At the r²SCAN level, Lu3TaV7SiO24 in P1 (element: Si) shows a mean Si 2p3/2 core-level shift due to screening of 1.27 eV.